Simulation summary

| Crystal | Case | Functional | Remark | Total binding energy with respect to 2 isolated H atoms (positive = stable), with the charge state held at 0 [eV] | Binding energy (positive if bound) relative to 2 free H atoms (Fermi level at the CBM of monoclinic HfO2) [eV] |
|---|---|---|---|---|---|
| O vacancy decorated with 2 H atoms near the (001) interface of monoclinic HfO2 on amorphous SiO2 | a-SiO2 side of interface 1, d = 2.0 Å | hybrid DFT (HSE06) | one site in one model; a nearby site is lower; a lower state of another sort isn't counted; not checked against measurements | 4.91 | 4.91 |